Computed values

Within HSE06+SOC, n-type conduction in rhombohedral Rb$_{2}$Sr(SeO$_{4}$)$_{2}$ (R-3m, No. 166) is found to have a Seebeck coefficient at 600 K (doping 1e+18 per cm³) of -491 μV/K, a Seebeck coefficient at 600 K (doping 1e+19 per cm³) of -296 μV/K and a Seebeck coefficient at 600 K (doping 1e+20 per cm³) of -122 μV/K. monoclinic MnGaF$_{5}$ (C2/c, No. 15) was studied in HSE06, where its electronic permittivity equals 2.17, its refractive index equals 1.47, its birefringence equals 0.012, its reflectance below the gap equals 0.036 and its electronic polarisability equals 5.97 Å³ per formula unit.